WGeSi (Cmmm) by MACE-MPA-0 (machine-learned potential) → VRH shear modulus G 162.3 GPa, Young's modulus (Voigt–Reuss–Hill average) 393.9 GPa
Al3NPSb (Cm), (010) surface, 5.4 Å film by DFT (PBEsol) → surface energy σ 0.80 J/m^2
ordered Ga$_{0.5}$Al$_{0.5}$N (P3m1), Va$_\text{Al}$[0], pure-element reservoirs, 36-atom supercell by DFT-LDA (remark: doubtful: it includes the strain energy of another functional's geometry) → energy of formation 9.55 eV
ordered Mg$_{0.5}$Zn$_{0.5}$O (R3m), La$_\text{Mg}$ (site 1 of 2), 1 of 8 replaced by DFT (PBEsol) → substitution energy E$_{sub}$ 0.36 eV
InAsS$_{4}$ (P2/m), ultrathin sheet, 2 layers thick by DFT (PBE) → work function Φ 5.99 eV
Ta$_{2}$Mo$_{2}$SSe$_{7}$ (P3m1) by PBE+D3(BJ) → formation energy -0.78 eV atom⁻¹
LiAgGa$_{2}$Te$_{4}$ (I-4), K$_\text{Ag}$, 1 of 4 replaced by r2SCAN meta-GGA → lattice parameter along the a axis 6.519 Å, cell length c 11.83 Å, mean dopant–neighbour distance over the 4 closest atoms 3.155 Å, per-atom volume change ΔV/V$_{0}$ 3.738 %
PtCuAl$_{4}$ (P4/mmm) by EAM (force field) → wavenumber of the lowest-lying optical phonon at the Brillouin zone centre (negative if imaginary) 36.95 cm^-1
Cd$_{2}$SnO$_{4}$, (010) surface slab, with a thickness of about 10 Å by DFT (PBEsol) → lattice parameter along the a axis 3.195 Å, unit-cell parameter b 5.565 Å, average nearest-neighbor distance 2.095 Å
ordered InAs$_{0.4}$Sb$_{0.6}$ (I-4m2), (100) surface plane, 4.6 Å thick film by LAK (remark: doubtful: it includes the strain energy of another functional's geometry) → surface energy σ 0.39 J/m^2
TiCoCuAl (P4mm) by DFT (PBEsol) (remark: without LO-TO splitting) → highest optical phonon frequency at Γ 321 cm^-1
ordered In$_{0.5}$Ga$_{0.5}$Se (Cm), ultrathin sheet, 1-layer by DFT-LDA → electron affinity 4.32 eV
MnCoPd$_{2}$ (Pmmm) by DFT (PBE) (remark: without LO-TO splitting) → highest optical phonon frequency at Γ 220 cm^-1
VNbO4 (I-4m2) by r2SCAN meta-GGA → magnetic moment 0.33 μB per atom
TeSe (C2) by DFT-LDA → ΔH$_{mix}$ from the P3121 end members Te and Se -16.99 meV per atom
PtSTe (P-3m1), S$_\text{Pt}$[0] (next to 6 S), pure-element reservoirs, 24-atom supercell by DFT-LDA (remark: doubtful: it includes the strain energy of another functional's geometry) → energy of formation 1.61 eV